[RPBE ΔSCF on r2SCAN+rVV10 geometries] adsorbate-free Cu(111), Sb atom (in H2Sb; bonded to 2 H, and to 3 Cu of the surface) of reacted SbH3 (split into H2Sb (on Cu) and H (on Cu)), θ = 1.14 nm⁻² (remark: not checked against measurements; other products may be lower): XPS chemical shift of Sb 3d5/2 vs. Sb bonded to 3 H in SbH3(g) (adsorbate-free surface work function added) = -2.73 eV